Computed values

Task: estimate the r²SCAN+rVV10 result for originally adsorbate-free Si(111) in the (2×2) adatom/rest-atom reconstruction, with 3.9 F nm⁻² added by adsorption (1.53 nm² cell).
Answer: ⟨q_Bader⟩ before modification, surface Si sites taking up 1 added F 0.24 e, mean net atomic charge (Bader) after modification, surface Si with 1 added F neighbours 0.92 e, mean interatomic distance, prior to modification, along the Si–Si back bonds that stay intact, for surface Si binding 1 added F 2.410 Å and average length of the unbroken Si–Si back bonds after surface modification, for surface Si atoms with 1 added F attached 2.430 Å

Q: What does r2SCAN meta-GGA give for an O atom (bonded to 3 In and 1 Ga; 3.33 Å from the defect) at an O vacancy holding two H (charge +2; as one H on metal and a hydroxyl; the missing O was bonded to 3 In and 1 Ga; nearest metals In at 2.0 Å, In at 2.2 Å, Ga at 2.4 Å, In at 2.8 Å and In at 3.8 Å) in amorphous ternary oxide containing indium and gallium in a mole ratio of 1 to 1 (remark: such values missed their lab check; a learned potential made the glass)?
A: The electric quadrupole coupling constant C_Q of the O-17 nucleus is -2.36 MHz and the asymmetry parameter η of the electric field gradient tensor is 0.81.

Task: estimate the rev-vdW-DF2 result for the reaction CH3CH(CH3)OH* → CH3CH(CH3)O* + H* on Ru(0001) precovered with 1.9 (MeCp) per nm² (1.59 nm² cell).
Answer: O–H distance in the transition state, breaking bond 1.41 Å, transition-state imaginary-mode wavenumber with immobile slab atoms, sign dropped 1082 cm⁻¹, total net Bader charge of the adsorbed species in the TS geometry -0.40 e and ZPE correction to E_a,fwd -0.23 eV

Task: estimate the PW6B95-D3(BJ)//ωB97X-D3(BJ) result for the gas-phase abstraction MoHCp(CO)3 + Cl → MoCp(CO)3 + HCl (remark: the same calculation in ωB97M-V missed its lab check on activation energies).
Answer: activation enthalpy ΔH‡ at 298 K for the doublet pathway from isolated reactants -95.0 kJ mol⁻¹

Q: What does HSE06-D3(BJ) on r²SCAN+rVV10 geometries give for a two-layer WSSe stack with atomic planes Se, W, S, S, W, Se from bottom to top, in AbA AbA stacking (under a vertical pressure of 1 GPa, sites lettered from the bottom, anions in capitals) (remark: not checked against measurements; sensitive to the layer spacing, which this method didn't relax)?
A: The ΔH relative to AbA BcB is 166.87 meV per unit cell.

Q: What does B3LYP-D4/C-PCM with no outer waters give for aqueous [Ge(C7H5O3)(OH)3(H2O)] (trigonal bipyramidal, singlet, ligand bound by 1 carboxyl O, protonated at phenolic O; ligand, in any protonation state: salicylate)?
A: The oxygen–hydrogen bond length for the most positive hydrogen is 0.973 Å, the zero-point vibrational energy (ZPVE) is 462.8 kJ mol⁻¹ and the coordination number of germanium is 5.

Task: estimate the DFT (PBEsol) result for randomly placed Ru atoms on Cu sites in CuAl2 [I4/mcm] (6.2 per 100 lattice sites, or 19% of the Cu sites).
Answer: Fermi-level DOS per atom 0.39 states/(eV atom)

Task: estimate the harmonic transition-state theory on r²SCAN+rVV10//rev-vdW-DF2 result for dissociation of adsorbed SiH₄ into SiH₃* and H* on Si-terminated TaSi₂(101̄2) bearing 7.9 CH₃O per nm² (1.53 nm² cell) (remark: the same calculation in rev-vdW-DF2 missed its lab check on clean surfaces' barriers; the surface itself rearranges; the layer rearranges into a lower form than its reference; an adsorbed state may be short-lived; it may split as it lands; the layer has a lower arrangement that the search missed; counts from the reactant's rearranged layer; the top may be too high, as its layer is in a higher form than the reactant's; the search may have missed a lower arrangement of the layer; may include a further rebuilding of the surface).
Answer: log10 k_fwd (s⁻¹) at 200 °C 9.5, log10 k_fwd (s⁻¹) at 300 °C 9.6 and log10 k_fwd (s⁻¹) at 400 °C 9.7

Q: What does rev-vdW-DF2 give for the CH₃OH adsorbate on the Ir(211) slab with a pre-existing adlayer of 1.6 Cp rings/nm² (1.82 nm² cell)?
A: The closest O(ads)–Ir(surf) contact is 2.26 Å, the length of the C–H bond in the adsorbed state is 1.10 Å, the length of the C–O bond in the adsorbed state is 1.45 Å and the length of the O–H bond in the adsorbed state is 0.99 Å.

Q: What does ωB97M-V/SMD//B3LYP-D4 with 12 explicit outer waters plus a DLPNO-CCSD(T) correction found without them give for the aqueous equilibrium [Ru(C2H8N2)(H2O)4]²⁺ + C2H8N2 ⇌ [Ru(C2H8N2)2(H2O)2]²⁺ + 2 H2O (ligand, in any protonation state: ethylenediamine) (remark: the same calculation in ωB97M-V/SMD missed its lab check; the method's mean absolute error on like measurements is 2.3 log units; a structure keeps a stray imaginary mode)?
A: The log K for binding at 25 °C is 19.5.

Q: What does optB86b-vdW on r²SCAN geometries give for Be diffusion via vacancies in MoP [P6̄m2] (on P's site, paired with a vacancy of P, rich limits set by the pure elements or spontaneous vacancies, ignoring other compounds) (remark: the same calculation in r2SCAN missed its lab check; diffusion in real samples may be far faster)?
A: The activation energy of diffusion with equilibrium vacancies, Mo-rich is 3.86 eV and the activation energy of diffusion with equilibrium vacancies, P-rich is 5.23 eV.

Task: estimate the ωB97M-V/SMD//B3LYP-D4 with no outer waters result for the aqueous [GeOCl(OH)]²⁻ ion (trigonal pyramidal, singlet).
Answer: Ge charge in Knizia's intrinsic atomic orbital scheme 0.63 e, chlorine ligand partial charge from intrinsic atomic orbital analysis -0.80 e, oxo ligand charge (IAO) -1.24 e, IAO charge on the hydroxide ligand -0.60 e and charge of the most positive hydrogen atom in the intrinsic atomic orbital basis 0.370 e

Task: estimate the r2SCAN meta-GGA result for an additional Cl atom in a-W₄N (in one cell, at the highest saddle of the easiest endless path, with nearby atoms W 2.25, W 2.28, W 2.40, W 2.47 Å away, without zero-point energy) (remark: not checked against measurements; a most stable site has a host atom moved to another place, and a lower one may have been missed; for H in metallic glasses such barriers are mostly above the measured ones; a learned potential made the glass).
Answer: diffusion activation energy 3.48 eV

Q: What does ωB97M-V/SMD//B3LYP-D4 give for the aqueous cleavage of the Ge-Ge bond of GeF3-GeH3 (a cluster model of germanium) by water (3 further explicit waters, in pure water, associative path) (remark: this method missed its lab check)?
A: The electronic energy of the post-reaction complex with respect to the separated reactants is -21.5 kJ mol⁻¹.

Q: What does r²SCAN+rVV10 give for the band of the symmetric C-H stretch of CH3 bonded to C (one mode per cell) at the reacting site after the step Hf-O-H* + ZnEt2 → Hf-O-ZnEt* + C2H6 (earlier: HfCl4 binds at O-H and loses Cl as HCl, then H2O replaces the grafted group's Cl with OH, releasing HCl (three times)) on alpha-cristobalite SiO₂ (101) surface carrying 4.9 × 10¹⁴ single silanols/cm² (1.6 nm² cell) (remark: the product may have lower forms)?
A: The average length of the bonds undergoing the stretching vibration is 1.097 Å and the Cartesian harmonic force constant k coupling the two atoms along their bond is 28.6 eV/Å².

Q: What does PBEsol on r²SCAN geometries give for Re on the Ni site (Re_Ni) in NiAl [Pm3̄m] (remark: not checked against measurements)?
A: The dissolution energy of Re with elemental bulk Re and Ni as reference states is 1.51 eV.

Q: What does r²SCAN with HSE06 band edges give for Nb on Al's site in rhombohedral LaAlO3 [R-3c] (with the pure elements as reservoirs) (remark: not checked against measurements)?
A: The formation energy with the Fermi level at midgap is 0.94 eV and the favoured charge state with the Fermi energy at the middle of the band gap is 2 e.

Q: What does r²SCAN on HSE06 geometries give for Co on the Hf site (Co_Hf) in ordered Hf₀.₅Zr₀.₅O₂ [Pc] (polar orthorhombic phase, Hf and Zr in alternate (001) planes, charge +1, spin 1, about C1 symmetry, nucleus: O with 1 Co at 1.94 Å, 1 Hf at 2.07 Å and 1 Zr at 2.20 Å, 1.94 Å from the atom with the most spin) (remark: a lower, rearranged state exists; the ground state is unsure)?
A: The ¹⁷O NQCC is -6.20 MHz and the N↑ − N↓ in the atom's Voronoi cell is 0.054 electrons.

Task: estimate the ωB97X-D3(BJ) result for gaseous CuO(acac) (acac: acetylacetonate).
Answer: electric dipole magnitude 5.07 D

Q: What does ωB97M-V//PBE0-D3(BJ) give for the gas-phase reaction Zr(OMe)4(NH3) → Zr(OMe)4 + NH3 (remark: not checked against measurements)?
A: The Gibbs free energy change of the reaction at 298 K and 1 bar is 16 kJ mol⁻¹, the Gibbs free energy change of the reaction at 500 K and 1 bar is -10 kJ mol⁻¹ and the Gibbs free energy change of the reaction at 700 K and 1 bar is -34 kJ mol⁻¹.

Q: What does RPBE at r²SCAN's lattice give for P on Te's site next to P on Te's site in zinc-blende CdTe [F-43m] (charge +1, C2v symmetry, local vibrational mode: the 3rd highest of 5, shared by the defect's P and P)?
A: The ω_harm (64-site cell, 1 k-point) is 253 cm⁻¹.

Q: What does DFT (PBEsol) give for the band of the Ru-O stretch of O bonded to Ru (one mode per cell) at the reacting site after the step RuO4 → RuO3* + O* on pristine Cu(111) slab (0.9 nm² cell) (remark: not checked against measurements; the product may have lower forms)?
A: The out-of-plane IR intensity per cell is 98 km/mol.

Q: What does HSE06 hybrid DFT give for the Ca–Ge complex (Ca_Al–Ge_Al) in AlN (in its lowest form at each charge) (remark: the pair may not be bound; not checked against measurements)?
A: The defect relaxation volume in charge state -2 at E_F = E_VBM is 21.9 Å3, the relaxation volume (charge state -2, electron reservoir at the CBM) is 8.0 Å3, the strain derivative of the defect formation energy, dE_f/dε, for biaxial tension in the (001) plane, q = -2, E_F at the VBM is -546 meV/%, the strain derivative of the defect formation energy for uniaxial stress along [100] (tensile strain positive), charge state -2, E_F at the VBM, minimum over defect orientations is -203 meV/% and the max. dE_f/dε over orientations (uniaxial stress ∥ [100], tensile ε > 0, q = -2, E_F = E_VBM) is -188 meV/%.

Task: estimate the r²SCAN-D4//ωB97X-D3(BJ) result for the gas-phase ligand exchange Ir(Me-amd)(CO)2 + Si2H6 → IrH(CO)2 + CH3NC(CH3)N(CH3)SiH2SiH3 (Me-amd: N,N'-dimethylacetamidinate) (remark: not checked against measurements).
Answer: H(TS) − ΣH(isolated starting reactants) at 298 K for step 2 of 2 on the singlet path 45.4 kJ mol⁻¹